With TM, we obtain for the Va<sub>La</sub> (q = 0) defect (next to 3 As and 3 Sb) in La<sub>6</sub>Sb<sub>3</sub>As<sub>2</sub>Te (C2/m, monoclinic) (calculated in a cell of 36 atoms) a density of states within about 0.4 eV of the Fermi energy of 0.256 states/eV per atom. With SCAN+rVV10, we obtain for the Ga<sub>B</sub> defect (next to 1 C) in B<sub>6</sub>C (R-3m, rhombohedral) (1/48 substitution) (remark: doubtful: it includes the strain energy of another functional's geometry) a substitution energy of 3.72 eV. Calculations on AgSnAsTe<sub>3</sub> (P2<sub>1</sub>/m, monoclinic) with r2SCAN yield a lattice constant a of 8.820 Å, a b-axis length of 4.170 Å and a c of 9.820 Å. Calculations on P substituting for Se (next to 4 In) in MgMnIn4Se8 (R3m) (1 in 16) with optB88-vdW (remark: not the ground state) yield a density of states within about 0.4 eV of the Fermi energy of 0.168 states/eV per atom, a degree of spin polarisation around E<sub>F</sub> of 78.89 %, a net magnetic moment of the simulation cell (spin only) of 8.962 μB and a highest spin magnetic moment among all atomic sites of 4.014 μB. Calculations on a 2D sheet of AcFBrI (R3m, rhombohedral) (1-layer) with TASK (remark: doubtful) yield an electron affinity (EA) of 1.75 eV. With MS1, we obtain for the (110) surface of ZrIrCuAl (F-43m) (8.9 Å film) (remark: doubtful: it includes the strain energy of another functional's geometry) an E<sub>surf</sub> of 1.72 J/m². Calculations on Cs3MnO3 (P1) with GW (G0W0 from r2SCAN) yield a calculated largest energy gap near the Fermi level of 3.068 eV and a calculated HOMO-LUMO energy gap ΔE<sub>HL</sub> of 3.068 eV. With MACE-MPA-0 (machine-learned potential), we obtain for the Zn<sub>Mg</sub> defect in MgScIrPt (P4mm, tetragonal) (1/8 substitution) a substitution energy of 0.48 eV. With HSE06, we obtain for the C<sub>N</sub> defect in Zr<sub>3</sub>AlN<sub>2</sub> (P6<sub>3</sub>/mmc, hexagonal) (1/12 substitution) a density of states within about 0.4 eV of the Fermi energy of 0.359 states/eV per atom. Calculations on the (1 0 0) facet of BaMnN<sub>3</sub> (Cmcm, orthorhombic) (thickness t = 4.2 Å) with PBEsol yield a density of states within about 0.2 eV of the Fermi energy of 0.395 states/eV per atom. With MGGAC, we obtain for a neutral Ag vacancy (next to 3 Ag and 5 Au) in Ba2Au5Ag5 (Pmmm) (24-atom cell) a density of states within about 0.4 eV of the Fermi energy of 0.383 states/eV per atom. With HSE03, we obtain for IrCu (C2/m, monoclinic) a calculated energy band gap of 0.00 eV. With optB88-vdW, we obtain for the (1 1 1) facet of IrRh<sub>3</sub> (Pm-3m, cubic) (thickness t = 8.8 Å) (remark: doubtful: it includes the strain energy of another functional's geometry) an E<sub>surf</sub> of 2.36 J/m². Calculations on a (010)-oriented film of InPd<sub>4</sub>Sb<sub>3</sub> (≈11-Å-thick layer with the outermost Sb substituted by As, indices in the ordered crystal's lattice basis) with HISS+SOC yield a calculated energy band gap of 0.00 eV. Calculations on a neutral Cu vacancy in MgYNiCu (F-43m) (32-atom cell, from the pure elements) with r2SCAN yield a defect formation energy of 0.26 eV. Calculations on Mn substituting for V (site 1 of 3) in V3Cr4 (R3m) (1 in 12) with HSE06 yield a density of states within about 0.4 eV of the Fermi energy of 0.501 states/eV per atom. With PBEsol, we obtain for the (11-20) surface of Zr4CSb2As (P-3m1) (9.0 Å film) a work function φ of 3.98 eV. Calculations on the Ge<sub>Al</sub> defect in SrGa<sub>3</sub>Al<sub>4</sub> (P4/mmm, tetragonal) (1/16 substitution) with r2SCAN-L yield a density of states within about 0.4 eV of the Fermi energy of 0.270 states/eV per atom. With HSE06, we obtain for the Va<sub>O</sub> (q = 0) defect (site 2 of 7) in Mg<sub>2</sub>CdZn<sub>4</sub>O<sub>7</sub> (R3m, rhombohedral) (calculated in a cell of 42 atoms) an average outward displacement of the defect's nearest neighbors of -0.143 Å and a largest displacement magnitude among host-lattice atoms of 0.238 Å. Calculations on the Se<sub>S</sub> defect in NiAs-type TiS (12.5% Se substitution) with MS-PBEl yield a density of states within about 0.4 eV of the Fermi energy of 0.598 states/eV per atom. With MACE-MPA-0 (machine-learned potential), we obtain for YNbO<sub>4</sub> (P2/c, monoclinic) a Hill-averaged shear modulus G<sub>H</sub> of 59.61 GPa, a modulus of elasticity (Hill average) of 156.9 GPa, a Poisson's ratio ν<sub>H</sub> in the Hill approximation of 0.316, a v<sub>L</sub> (polycrystal) of 6.445 km/s, a polycrystalline transverse sound velocity of 3.340 km/s and a Θ<sub>D</sub> (elastic) of 476.7 K. Calculations on the Co<sub>Ga</sub> defect in zinc-blende GaN (1/16 substitution) with LDA (remark: doubtful: it includes the strain energy of another functional's geometry) yield a substitution energy of 3.38 eV. With HSE06, we obtain for the (1 1 0) facet of Ta<sub>2</sub>Mo (I4/mmm, tetragonal) (thickness t = 4.5 Å) a work function φ of 4.62 eV. Calculations on the Mg<sub>In</sub> defect in Yb<sub>2</sub>Pd<sub>2</sub>In (P4/mbm, tetragonal) (1/6 substitution) with r2SCAN-L (remark: doubtful) yield a density of states within about 0.4 eV of the Fermi energy of 0.363 states/eV per atom. With optB88-vdW, we obtain for Ti6Ru4CuRh (I4/mmm) (remark: doubtful: it includes the strain energy of another functional's geometry) a formation enthalpy of -0.65 eV per atom. Calculations on the Va<sub>Ti</sub> (q = 0) defect (site 3 of 4) in Hf<sub>2</sub>Ti<sub>6</sub>C<sub>5</sub> (Cm, monoclinic) (26-atom cell, chemical potentials of the pure elements) with HSE06 (remark: doubtful: it includes the strain energy of another functional's geometry) yield a defect formation energy of 6.38 eV. With optB86b-vdW, we obtain for the Li<sub>Mg</sub> defect (next to 1 Ca and 11 Mg) in CaMg<sub>8</sub> (I4/mmm, tetragonal) (1/24 substitution) (remark: doubtful: it includes the strain energy of another functional's geometry) a substitution energy of -0.02 eV. Calculations on the Va<sub>Cd</sub> (q = 0) defect (site 3 of 4) in PbCd<sub>7</sub>S<sub>8</sub> (Amm2, orthorhombic) (32-atom cell, chemical potentials of the pure elements) with PBEsol yield a defect formation energy of 2.57 eV. Calculations on BaSbGaS4 (P21/m) with PBEsol yield a lattice constant a of 6.754 Å, a b-axis length of 6.668 Å and a c of 8.379 Å. With optB88-vdW, we obtain for a neutral Cl vacancy (site 2 of 2) in Mn2Cl2BrI (Cm) (24-atom cell, from the pure elements) (remark: doubtful: it includes the strain energy of another functional's geometry) a defect formation energy of 3.94 eV. Calculations on Zr<sub>6</sub>VSb<sub>2</sub> (P-62m, hexagonal) with PBEsol yield a lattice constant a of 7.710 Å, a c of 3.686 Å, a calculated density of 7.366 g cm⁻³, an average nearest-neighbour interatomic distance of 2.828 Å and an average distance d<sub>avg</sub> from Zr to the 2 nearest atoms of 2.811 Å. With r2SCAN+SOC, we obtain for the Lu<sub>Sc</sub> defect in ScTi<sub>3</sub> (P6<sub>3</sub>/mmc, hexagonal) (1/6 substitution) a substitution energy of 0.23 eV.